[r2SCAN] LaIrC in P42/mmc: stiffness coefficient c11 = 407 GPa, stiffness coefficient c12 = 52.2 GPa, stiffness coefficient c13 = 68.0 GPa, stiffness coefficient c33 = 179 GPa, stiffness coefficient c44 = 23.9 GPa, stiffness coefficient c66 = 14.1 GPa
[r2SCAN] Gd5Ru2O12 in C2/m: stiffness coefficient c11 = 293 GPa, stiffness coefficient c12 = 99.8 GPa, stiffness coefficient c13 = 117 GPa, stiffness coefficient c22 = 269 GPa, stiffness coefficient c23 = 105 GPa, stiffness coefficient c33 = 250 GPa